{"formula": "Mg3NF3(100) [Pm-3m] on a PbTiO3(210) [P4mm] substrate", "xc": "r2SCAN+rVV10", "minimum distance across the interface d_min [Å]": 1.93, "interface dipole potential step ΔV [eV]": -0.218}
{"formula": "BaMoO3(100) [Pm-3m] on a HfO2(111) [P2_1/c] substrate", "xc": "r2SCAN+rVV10", "minimum distance across the interface d_min [Å]": 2.06, "interface dipole potential step ΔV [eV]": -0.533}
{"formula": "Al(100) [Fm-3m] on a ZnSnO3(11-20) [R3c] substrate", "xc": "r2SCAN+rVV10", "minimum distance across the interface d_min [Å]": 1.77, "interface dipole potential step ΔV [eV]": -1.18}
{"formula": "Mo3Ga(100) [Pm-3n] on a Ca2V2O7(100) [P-1] substrate", "xc": "r2SCAN+rVV10", "minimum distance across the interface d_min [Å]": 2.05, "interface dipole potential step ΔV [eV]": -0.320}
{"formula": "HoHg(110) [Pm-3m] on a Bi2Se3(0001) [R-3m] substrate", "xc": "r2SCAN+rVV10", "minimum distance across the interface d_min [Å]": 2.72, "interface dipole potential step ΔV [eV]": -0.941}
{"formula": "TaSe3(10-1) [P2_1/m] on a LaAsTe(100) [Pnma] substrate", "xc": "r2SCAN+rVV10", "minimum distance across the interface d_min [Å]": 3.09, "interface dipole potential step ΔV [eV]": 2.57}
{"formula": "NbN(10-11) [P-6m2] on a ZnS(110) [F-43m] substrate", "xc": "r2SCAN+rVV10", "minimum distance across the interface d_min [Å]": 2.38, "interface dipole potential step ΔV [eV]": -0.893}
{"formula": "Pt2Si(101) [I4/mmm] on an AlF3(01-12) [R-3c] substrate", "xc": "r2SCAN+rVV10", "minimum distance across the interface d_min [Å]": 2.52, "interface dipole potential step ΔV [eV]": -0.0304}
{"formula": "Pd(100) [Fm-3m] on a ScN(100) [Fm-3m] substrate", "xc": "r2SCAN+rVV10", "minimum distance across the interface d_min [Å]": 2.13, "interface dipole potential step ΔV [eV]": 1.53}
{"formula": "P63/mmc Ti2InN(0001) on P-421m BaS3(100)", "xc": "r2SCAN+rVV10", "minimum distance across the interface d_min [Å]": 2.33, "interface dipole potential step ΔV [eV]": -0.655}
{"formula": "P21/m TiS3(001) on Fd-3m Si(111)", "xc": "r2SCAN+rVV10", "minimum distance across the interface d_min [Å]": 2.21}
{"formula": "Ta(110) [Im-3m] on an OsAl2(001) [I4/mmm] substrate", "xc": "r2SCAN+rVV10", "minimum distance across the interface d_min [Å]": 2.63, "interface dipole potential step ΔV [eV]": 1.82}
{"formula": "NiSi2(111) [Fm-3m] on a RbTmS2(0001) [R-3m] substrate", "xc": "r2SCAN+rVV10", "minimum distance across the interface d_min [Å]": 3.72, "interface dipole potential step ΔV [eV]": 3.13}
{"formula": "LiTl(110) [Pm-3m] on a BeS(110) [F-43m] substrate", "xc": "r2SCAN+rVV10", "minimum distance across the interface d_min [Å]": 2.32, "interface dipole potential step ΔV [eV]": -0.993}
{"formula": "TaRu(110) [P4/mmm] on a Si2N2O(010) [Cmc2_1] substrate", "xc": "r2SCAN+rVV10", "minimum distance across the interface d_min [Å]": 1.95, "interface dipole potential step ΔV [eV]": -0.727}
{"formula": "BaMoO3(111) [Pm-3m] on a Ho2O2Se(0001) [P-3m1] substrate", "xc": "r2SCAN+rVV10", "minimum distance across the interface d_min [Å]": 2.06, "interface dipole potential step ΔV [eV]": 0.805}